Computed values

compound, system, theory, remark, "energy at the top of the reaction barrier, taking the isolated uncharged passivated site plus NH3 in vacuum as zero [eV]"
"near-interface dangling-bond defect on a Si atom bonded to three O atoms, in SiO2 on (001) silicon (model 3)", "3.6 Å into the amorphous SiO2 from interface 2, total charge 0, reaction: Si-H + NH3 → Si-NH2 + H2", DFT-HSE06, one path at one site in one model; an end point may not be fully relaxed; not checked against measurements, 1.62